DFT results

Q: What does DFT-HSE06 give for an interstitial nitrogen atom in m-HfO₂ (spin-polarized, total moment 0 μB at charge state +1 and 1 μB at charge state 0, not the lowest-energy structure but a metastable one at charge state +1) (remark: a lower electronic state was found; one vibration describes it poorly; the host also self-traps holes; such barriers missed their lab check, and real ones can be far lower)?
A: The classical capture barrier from the configuration-coordinate curves (hole capture at charge 0) is 0.04 eV.